Within GW (G0W0@r²SCAN), lithium tantalum niobium oxide (Li2TaNbO6) (P4mm) is found to have a calculated band gap of 4.09 eV.
Sr2SnO9P2 (C2/c) was studied in r2SCAN, where its nearest neighbours (P–O) equals 1.52 Å, its nearest neighbours (Sn–O) equals 1.96 Å and its nearest neighbours (Sr–O) equals 2.53 Å.
bismuth vanadium oxide (Bi4V2O11) (P2_1/c) was studied in r2SCAN, where its bulk modulus equals 49 GPa.
intermetallic Sr2MgCu2 (P4/mbm) was studied in r2SCAN, where its plasma frequency equals 3.92 eV, its rms Fermi velocity equals 4.92 ×10⁵ m/s, its resistivity times mean free path equals 17.4 ×10⁻¹⁶ Ω m², its lowest plasma frequency equals 3.79 eV, its highest plasma frequency equals 3.99 eV and its resistivity times mean free path along best axis equals 17.3 ×10⁻¹⁶ Ω m².